First-principles data

Cu11CoIn4S16 (P-4) by r2SCAN+rVV10 → density 4.74 g/cm³, energy above competing phases 17 meV/atom, cohesive energy 3.92 eV/atom, states at Fermi level 0.61 per eV per atom
Tl4Ge8S3 (P-3m1) by r2SCAN+rVV10 → density 6.80 g/cm³, energy above competing phases 170 meV/atom, cohesive energy 3.47 eV/atom, states at Fermi level 0.16 per eV per atom
CsSrLaNi6P6 (P4/nmm) by r²SCAN → density 5.53 g/cm³, energy above competing phases 36 meV/atom, cohesive energy 4.47 eV/atom, states at Fermi level 0.56 per eV per atom
Ca2Cd9Zn8 (R-3m) by r²SCAN → density 7.13 g/cm³, cohesive energy 1.44 eV/atom, states at Fermi level 0.341 per eV per atom